PBEsol run on Zr2Zn3 in Fdd2, (100) surface, 9.3 Å film finished: density of states within about 0.2 eV of the Fermi level = 1.244 states/eV per atom
HSE06 run on ordered In0.375Ga0.375Al0.25N in C222 finished: calculated widest gap near the Fermi level = 2.189 eV, calculated gap between filled and empty levels = 2.189 eV